Computed values

Formula & Symmetry & Case & Method & Remark & Isotropic component of the ⁹¹Zr hyperfine tensor [MHz] \\
\hline
ordered Hf0.5Zr0.5O2 & Pc & La(Hf) center, polar orthorhombic phase, Hf and Zr in alternate (001) planes, charge +1, spin 1, about C1 symmetry, nucleus: Zr with 7 O at 2.03 to 2.28 Å, 7.62 Å from the atom with the most spin & r2SCAN on HSE06 geometries & a lower, rearranged state exists; the defect's images may have set the spin's place; the isotropic part is numerically unsure by about 3 MHz; the isotropic part lacks core polarization; in a test radical the isotropic part was over 25% off the all-electron value & -5.92 \\
monoclinic ZrO2 & P21/c & C on O's site, charge +3, spin 1/2, on the O site with 3 Zr at a mean 2.09 Å, about C1 symmetry, nucleus: Zr with 7 O at 2.09 to 2.23 Å, 2.92 Å from the atom with the most spin & DFT-HSE06 & the isotropic part is numerically unsure by about 3 MHz; the isotropic part lacks core polarization & -8.17 \\